ceria in Fm-3m, CaF2 prototype, tensile axis ∥ [100], all other σ_ij = 0 by r2SCAN (remark: run without spin, though a magnetic state lies lower at the highest stress; on a k-mesh that may miss the band edges; past the first instability in r2SCAN) → theoretical band gap at 52.5% tensile strain 0.00 eV, theoretical band gap at 55% tensile strain 0.00 eV, theoretical band gap at 57.5% tensile strain 0.00 eV